crystal & space group & functional & volume-normalised absorption cross-section of a small spherical particle in water over 400–700 nm [μm²/μm³] & volume-normalised absorption cross-section of a small spherical particle in water over 700–1350 nm [μm²/μm³] \\
\hline
Sc2Pt2Zn15 & R-3m & r²SCAN & 16 & 4.0 \\